* Zn₇S₅Se₂ (space group Imm2, #44), V_S[0] center (site 3 of 3), 28-atom supercell, referenced to the pure elements: r²SCAN ΔEf 4.03 eV
* Cu₂MnZrS₄ (space group Fmm2, #42), Hᵢ[0] center, 32-atom supercell, referenced to the pure elements: GGA-PBEsol ΔEf 0.36 eV